Computed values

- a-SiO2 slab with 4.1 surface OH per nm², MoO2Cl2 adsorbed on a full inhibitor layer of dichlorodimethylsilane (bound by SiMe2Cl2 + H* → SiC2H6Cl* + HCl; 2.8 per nm²), lateral cell area 1.45 nm², under 10 Pa of gas: transition-state theory on r²SCAN+rVV10 (remark: not checked against measurements; one patch of a glass that a learned potential made; the slab has a lower form; with estimated vibrations) log10 of the equilibrium fractional coverage by the intact molecule, ignoring reactions (400 °C) -10.0